First-principles data

Task: estimate the HSEsol result for Ga4Y3N7 (#160).
Answer: calculated band gap Eg 1.6 eV

Task: estimate the HSE06 result for Zr2Mo2C3N (#166) (remark: doubtful: it includes the strain energy of another functional's geometry).
Answer: E_form -0.5 eV atom⁻¹